Compound; Space group; Method; Result
Ni2YZr; P21/m; DFT (r2SCAN); "ε2^inter(0.5 eV) 78; ε2^inter(0.75 eV) 53; ε2^inter(1 eV) 34; ε2^inter(1.25 eV) 27; ε2^inter(1.5 eV) 24; ε2^inter(2 eV) 22"
Ba2In2Si3O10S; Pca21; DFT (r2SCAN); "Si 3p electron count per atom (filled states) 0.9; silicon 3p band centre (filled states only, valence band top at zero) -4.32 eV; O 2p electron count per atom (filled states) 5.2; oxygen 2p band centre (filled states only, valence band top at zero) -2.66 eV; S 3p electron count per atom (filled states) 4.9; sulfur 3p band centre (filled states only, valence band top at zero) -0.77 eV"